Calculated properties

| Crystal | Space group | Method | Result |
|---|---|---|---|
| Cd2PbS3 | Imm2 | r2SCAN meta-GGA | mean electron effective mass 0.66 electron masses |
| BMo2Si | P63/mmc | r2SCAN meta-GGA | formation energy -0.32 eV per atom |